DFT results

Fe2Co13 (space group C2/m) / DFT-r2SCAN / largest atomic moment 2.91 μB / magnetisation 2.07 T / size of the spin polarisation at Fermi level 61 % / lead of parallel spins over the best other order 110 meV per magnetic atom
Ba<sub>4</sub>CaCu<sub>2</sub>Cr<sub>4</sub>F<sub>28</sub> (space group C2) / r2SCAN+U (remark: the magnetic order is undecided) / largest atomic moment 2.37 μB / magnetisation 0.17 T / lead of parallel spins over the best other order -27 meV per magnetic atom
MnP-type ruthenium arsenide / DFT-r2SCAN / largest atomic moment 0.32 μB / magnetisation 0.00 T / size of the spin polarisation at Fermi level 0.00 % / lead of parallel spins over the best other order -13 meV per magnetic atom
CuFeO<sub>3</sub> (copper iron oxide) (space group R-3) / DFT-HSE06 / largest atomic moment 3.90 μB / magnetisation 0.72 T / lead of parallel spins over the best other order 40 meV per magnetic atom
Bi<sub>4</sub>SbSi<sub>5</sub>O<sub>18</sub> (space group Pm) / DFT-HSE06 (remark: the magnetic order is undecided) / largest atomic moment 0.20 μB / magnetisation 0.03 T / lead of parallel spins over the best other order 0.0 meV per magnetic atom
Sc<sub>15</sub>In<sub>16</sub>ZrS<sub>48</sub> (scandium indium zirconium sulfide) (space group P1) / HSE06+D3 (remark: the magnetic order is undecided) / largest atomic moment 0.41 μB / magnetisation 0.01 T
Fe<sub>3</sub>GaAl intermetallic (space group R-3m) / DFT-r2SCAN / largest atomic moment 2.38 μB / magnetisation 1.10 T / size of the spin polarisation at Fermi level 22 % / lead of parallel spins over the best other order 8 meV per magnetic atom
Sc<sub>2</sub>NiSi<sub>2</sub> (scandium nickel silicide) (space group C2/m) / r2SCAN+rVV10 / largest atomic moment 0.22 μB / magnetisation 0.09 T / size of the spin polarisation at Fermi level 27 % / lead of parallel spins over the best other order 7 meV per magnetic atom